Within DFT (PBEsol), a neutral silicon vacancy (site 2 of 2) in ordered Ge0.25Si0.75O2 (Cmmm, no. 65) (24-atom cell) is found to have an average displacement of first-nearest-neighbor atoms away from the defect site of 0.101 Å and a maximum host-atom displacement of 0.122 Å.